* ordered TaW<sub>4.5</sub>Mo<sub>0.5</sub> in P-3m1, No. 164: PET-MAD-S 1.6 (machine-learned potential) bulk elastic modulus 215 GPa
* Sr6RhSb2, (10-10) film, about 8 Å thick (on the ordered crystal's own axes), with Ca for the outermost Sr: HSE vacuum work function 2.85 eV
* La4SbN2 in Cmcm: HSE density of electronic states g(E) within roughly 0.4 eV on either side of the Fermi level 0.462 states/eV per atom
* diindium pentatelluride(II), 2D form, 3 monolayers: vdW-DF-cx ionization potential (IP) 5.05 eV